Simulation summary

Crystal; Symmetry; Case; observed; Method; Remark; Result
Ba2CuS3; P-6; at 6 GPa; -; DFT (PBE); -; change in volume -14.42 %
ordered GaTe0.5Se0.25S0.25; No. 156; -; -; PBE+D3(BJ); -; "elastic constant C33 33.86 GPa; elastic constant C44 9.93 GPa; Poisson's ratio (Hill average) 0.254"
ordered Si0.5Ge0.375Sn0.125; No. 6; +1.5% (100) biaxial strain, out-of-plane dimension fixed; -; PET-MAD-S 1.6 (machine-learned potential); -; "energy relative to the unstrained cell 5.794 meV/atom; mean in-plane stress, positive in tension 2.600 GPa"
Ni3Au2Cd3; No. 47; applied [100]–[001] shear of +2.25%; -; DFT (PBE); -; "density of states within about 0.2 eV of the Fermi level 0.421 states/eV per atom; energy relative to the unstrained cell 1.614 meV/atom; shear stress 1.419 GPa"
wurtzite SiGe; P63mc; +2.4% biaxial strain in the (11-20) plane, other dimensions held; -; DFT (PBEsol); -; "energy relative to the unstrained cell 15.09 meV/atom; mean in-plane stress, positive in tension 4.479 GPa"
Li2CaSiO4; No. 121; at a pressure of 5 GPa; -; SCAN; -; hole mass (harmonic mean over directions) 1.918 m_e
Mo3Co; P4/mmm; on the lattice of Fe3Co; -; DFT (PBE); -; calculated band gap 0.00 eV
InGaAlAs3; No. 8; ordered, space group Cm, 57% unlike pairs; -; DFT (LDA); -; "hole mass (harmonic mean over directions) 0.100 m_e; energy relative to the Cm order with 71% unlike pairs -0.371 meV/atom"
Ru2Pb3; No. 116; with the lattice vectors of Ru2Sn3; -; DFT (PBE); doubtful: the gap is so narrow that the bands may be crossed or inverted; calculated smallest direct gap 0.135 eV
TiCu; P-6m2; -; TiCu (amorphous): density 6.25 g/cm³; DFT (PBEsol); -; "lattice constant a 2.649 Å; lattice constant c 4.527 Å; density 6.725 g/cm³; mean distance to the nearest neighbour 2.649 Å; shortest distance from Cu to another atom 2.649 Å"
BiAlPAs; No. 156; -; -; PET-OMAD-S (machine-learned potential); -; formation energy -0.01 eV/atom
ordered BTa0.5Nb0.5O4; No. 119; uniaxial [110] strain of +1%; -; DFT (PBEsol); -; hole mass (harmonic mean over directions) 1.772 m_e